- CuSe2Cl [P21/c, monoclinic]: r2SCAN+rVV10 field gradient Vzz at Cu 4.43 10²¹ V/m², asymmetry η of the gradient at Cu 0.32, quadrupole resonance frequency of ⁶³Cu 11.98 MHz, quadrupole coupling of ⁶³Cu 23.56 MHz